Simulation summary

Calculations on the reaction Ru(acac)2(CO)2* + O* → Ru(acac)(CO)2* + CH3C(O)2CHC(CH3)O* on Ru(10-15) (acac: acetylacetonate) with harmonic transition-state theory on RPBE//rev-vdW-DF2 (remark: the barrier may be far too high, as the path may not begin at the reactant's lowest pose; DFT didn't follow the whole path) yield a log10 of the forward rate coefficient in s⁻¹ per surface site at 200 °C, for unit coverages of the reactants of -11.4, a log10 of the forward rate coefficient in s⁻¹ per surface site at 300 °C, for unit coverages of the reactants of -7.1 and a log10 of the forward rate coefficient in s⁻¹ per surface site at 400 °C, for unit coverages of the reactants of -4.1.